Computed values

With LAK on r²SCAN geometries, we obtain for a Zn atom (bonded to 4 O; 3.47 Å from the defect) at an O vacancy holding one H (charge +1; as H on metal; the missing O was bonded to 3 Ga and 1 Zn; nearest metals Ga at 2.1 Å, Zn at 2.2 Å, Ga at 2.4 Å, Ga at 2.5 Å and Ga at 3.1 Å) in low-density a-InGaZnO4 (ρ = 5.53 g/cm³) (remark: such values missed their lab check; a learned potential made the glass; the structure isn't a minimum in HSE06; the sign means little, as η is near 1) a ⁶⁷Zn NQCC (C_Q) of -18.9 MHz.